DFT results

NaBaAg (space group P-6m2) by r2SCAN => volume 35.5 Å³ per atom